K3Cu3As2 [R-3m] (-3% biaxial strain in the (0001) plane) was studied in SevenNet-0 (machine-learned potential), where its energy relative to the unstrained cell equals 5.196 meV/atom and its mean in-plane stress, positive in tension equals -1.150 GPa.
Within GFN1-xTB (tight binding), WMoS2Se2 [Pm] is found to have a volume of 17.9 Å³ per atom.